DFT results

bare Mo(110) surface, Cl atom (bonded to 3 Mo of the surface; one of 3 alike) of reacted InCl3 (split into In (on Mo) and 3 × Cl (on Mo)), at a coverage of 0.89/nm² | PBEsol ΔSCF on r2SCAN+rVV10 geometries (remark: not checked against measurements; other products may be lower) | ΔE_B(Cl 2p3/2) relative to In-bonded Cl in InCl3 gas with the surface's pre-adsorption work function added: -1.80 eV